{"compound": "reaction Ru(EtCp)(dmpd)* + H* → Ru(dmpd)* + EtCpH* on Ru(10-15)", "system": "EtCpH: 1-ethylcyclopentadiene, dmpd: 2,4-dimethylpentadienyl", "method": "RPBE//rev-vdW-DF2", "remark": "this method puts whole depositions too far uphill", "reaction energy at infinite separation of the adsorbed species [eV]": -1.11}
{"compound": "the aqueous cleavage of the Ge-Ge bond of Ge(GeH3)(OH)2-GeH3 (a cluster model of germanium) by water (helped by NH3)", "system": "3 further explicit waters, etchant at 1 mol/L, associative path", "method": "PBE0-D3(BJ)/SMD//B3LYP-D4", "remark": "this method missed its lab check; ωB97M-V's barriers for Ge and SiGe are far above those from measured etch rates", "activation free energy at 25 °C (largest rise from the reactants or any earlier minimum) [kJ mol⁻¹]": 96.8, "log10 of the Eyring rate constant per bond (s⁻¹) at 25 °C and 1 M etchant": -4.2}